First-principles data

* cubic RuCo2Al (space group Fm-3m, #225), (110)-oriented surface, 8.2 Å thick: GGA-PBEsol surface energy 2.4 J/m2
* tetragonal Nb5Mo4 (space group I4/mmm, #139), (110)-oriented surface, 13.6 Å thick: r²SCAN mean distance to the nearest neighbour 2.733 Å, distance between the film's outermost nuclei 11.29 Å, shortest distance between two atoms 2.713 Å